Simulation summary

r2SCAN with semicore states gives an O atom (bonded to 1 In, 1 Ga and 1 Zn at 1.80 to 2.21 Å) in amorphous InGaZnO4 (defect-free, quenched sample 3) (remark: such values missed their lab check; a learned potential made the glass) a ¹⁷O QCC (C_Q) of -5.58 MHz.